CN₂NbZr₂ (P-3m1, No. 164) was studied in LDA, where its N(E) within ~0.4 eV of E_F equals 0.328 states/eV per atom.
Pt₅V₃ (Amm2, No. 38) was studied in GGA-PBEsol, where its N(E) within ~0.4 eV of E_F equals 0.976 states/eV per atom.
CGe₅Si₂ (Pm, No. 6) was studied in r²SCAN, where its N(E) within ~0.4 eV of E_F equals 0.090 states/eV per atom.
Within r²SCAN, a vanadium substitutional on Mn (5-fold site) in η-trimanganese dinitride (with 16.7% vanadium) (remark: not the ground state; doubtful) is found to have a N(E) within ~0.4 eV of E_F of 0.482 states/eV per atom, a spin polarisation in the vicinity of the Fermi level of -24.69 %, a total spin magnetic moment of the cell of 16.09 μ_B and a maximum local spin moment of 3.408 μ_B.
Within r²SCAN, the Co_Si defect in Hf₅Si₃ (P6₃/mcm, No. 193) (1/12 substitution) is found to have a N(E) within ~0.4 eV of E_F of 0.554 states/eV per atom.
C₂MgSnTi₄ (P-6m2, No. 187) was studied in HSE, where its N(E) within ~0.4 eV of E_F equals 0.354 states/eV per atom.
Within GGA-PBEsol, the Se_P defect (site 3 of 3) in In₆N₂P₃Sb (Pm, No. 6) (1/6 substitution) is found to have a N(E) within ~0.4 eV of E_F of 0.159 states/eV per atom.
AgGeMg₂Te₄ (I-42m, No. 121) was studied in HSE, where its N(E) within ~0.4 eV of E_F equals 0.298 states/eV per atom.
Fe2AlSi (P4/mmm) was studied in r2SCAN+rVV10, where its N(E) within ~0.4 eV of E_F equals 0.814 states/eV per atom.
Within r²SCAN, Al₄CuRh₃ (Pmmm, No. 47) is found to have a N(E) within ~0.4 eV of E_F of 0.347 states/eV per atom.
Within r²SCAN, a neutral Sn vacancy (site 2 of 2) in Pb3CdSn2Te6 (Pm) (24-atom cell) is found to have a N(E) within ~0.4 eV of E_F of 0.213 states/eV per atom.
A neutral Zn vacancy (site 2 of 4) in Hf3CuZn8 (Cm) (36-atom cell) was studied in r2SCAN+SOC, where its N(E) within ~0.4 eV of E_F equals 0.611 states/eV per atom.
As₃Nb₈P₅ (Cmm2, No. 35) was studied in rev-vdW-DF2, where its N(E) within ~0.4 eV of E_F equals 0.302 states/eV per atom.
Al₂AsP (R-3m, No. 166) was studied in rMS-RPBEl, where its N(E) within ~0.4 eV of E_F equals 0.297 states/eV per atom.
HgLa₄Mg₂Sn (Pmmm, No. 47) was studied in r²SCAN, where its N(E) within ~0.4 eV of E_F equals 0.892 states/eV per atom.
Within HSE, a neutral Co-on-Ni antisite in TiCo2NiSi2 (P21/m) (24-atom cell) is found to have a N(E) within ~0.4 eV of E_F of 0.345 states/eV per atom.
ZrSnTe10 (Amm2) was studied in rev-vdW-DF2, where its N(E) within ~0.4 eV of E_F equals 0.433 states/eV per atom.
Within r2SCAN-L, the v_W× defect (next to 8 W) in Mo₂TaW₅ (I4/mmm, No. 139) (32-atom simulation cell) is found to have a N(E) within ~0.4 eV of E_F of 0.517 states/eV per atom.
Cl₂F₂KTi (P4/mmm, No. 123) was studied in vdW-DF-C09, where its N(E) within ~0.4 eV of E_F equals 0.402 states/eV per atom, its spin polarisation in the vicinity of the Fermi level equals 96.00 % and its maximum local spin moment equals 0.913 μ_B.
Within optB86b-vdW, pentaniobium trisilicide (Nb₅Si₃) (Fmmm, No. 69) is found to have a N(E) within ~0.4 eV of E_F of 0.425 states/eV per atom.
A neutral Bi vacancy (site 1 of 2) in Ba8Bi5Se (I-4) (28-atom cell) was studied in HSE, where its N(E) within ~0.4 eV of E_F equals 0.100 states/eV per atom.
Within OFR2, the W_Cu defect (next to 4 Al and 4 Cu) in D03 AlCu₃ (1/24 substitution) is found to have a N(E) within ~0.4 eV of E_F of 0.366 states/eV per atom.
The Al_Cr× defect in AlCCrTi (P-6m2, No. 187) (32-atom simulation cell) was studied in r²SCAN (remark: doubtful), where its N(E) within ~0.4 eV of E_F equals 0.406 states/eV per atom, its spin polarisation in the vicinity of the Fermi level equals 5.04 %, its total spin magnetic moment of the cell equals 5.751 μ_B and its maximum local spin moment equals 1.713 μ_B.
The v_Cu× defect in CaCu₆Y₂ (P6/mmm, No. 191) (27-atom simulation cell) was studied in LDA, where its N(E) within ~0.4 eV of E_F equals 0.590 states/eV per atom.